{"formula": "Si(100)-(2×1):H surface (initially one H per dimer atom) with HF added at a coverage of 2.5 nm⁻²", "case": "recoil ejection of SiF3 from the surface, one run with SiF3 recoiling as a unit at an initial 4.07 eV along the outward normal, bound to the surface by 1 Si–Si bond, its Si starting 0.93 Å below the uppermost atom, 1.18 nm² supercell at 0 K", "xc": "r2SCAN molecular dynamics", "maximum attractive force on the departing SiF3 [eV/Å]": 2.01, "distance risen by the SiF3 when the restoring force peaks [Å]": 1.10, "angle of departure from the surface normal as the recoiling SiF3 comes clear [degrees]": 32, "parallel kinetic energy E∥ of SiF3 on clearing the surface [eV]": 0.12, "kinetic energy of the SiF3 group about its centre of mass as it comes free [eV]": 0.15, "E_kin of the slab at the instant the ejected SiF3 clears the surface [eV]": 0.52}